Simulation summary

Task: estimate the PBEsol result for Hf₃TiC₂N₂ (P6̄m2, No. 187).
Answer: lowest optical phonon at the zone centre (negative if imaginary) 75.51 cm⁻¹, resistivity from phonons at 300 K (in the basal plane) 45.87 μΩ cm, resistivity from phonons at 300 K (along c) 22.68 μΩ cm, electron-phonon coupling constant λ 0.441 and electrons' mean free path at 300 K 5.830 nm

Q: What does r2SCAN give for Mg₃Cd₃S₄Te₂ (P3m1, No. 156)?
A: The volume is 27.4 Å³/atom.